Computed values

With r2SCAN meta-GGA, we obtain for an H atom (of a hydroxyl; nearest O at 0.971 and 2.37 Å; its O has Zn at 2.19 Å (which has 4 O), In at 2.20 Å (5 O), In at 2.28 Å (6 O)) at an O vacancy holding two H (charge +2; as one H on metal and a hydroxyl; the missing O was bonded to 1 In and 2 Ga; nearest metals Ga at 1.7 Å, In at 2.2 Å, Ga at 2.5 Å, Zn at 3.0 Å and Ga at 3.5 Å) in low-density amorphous InGaZnO4 (5.53 g/cm³) (remark: such values missed their lab check, which had only other elements; a learned potential made the glass) a ²H quadrupole coupling constant C_Q of 0.287 MHz and an asymmetry parameter of the nuclear quadrupole interaction of 0.04. With r2SCAN meta-GGA, we obtain for an H atom (neighbours Zn at 1.69 Å (which has 4 O), Zn at 1.71 Å (3 O); nearest O at 2.67 and 2.69 Å) at an O vacancy holding two H (charge 0; as two H on metals; the missing O was bonded to 1 In and 3 Zn; nearest metals Zn at 1.8 Å, In at 2.1 Å, Zn at 2.1 Å, Zn at 2.6 Å and Zn at 3.5 Å) in a-In–Ga–Zn–O with cation ratio In:Ga:Zn = 1:1:2 (remark: such values missed their lab check, which had only other elements; a learned potential made the glass) a ²H quadrupole coupling constant C_Q of 0.069 MHz and an asymmetry parameter of the nuclear quadrupole interaction of 0.10.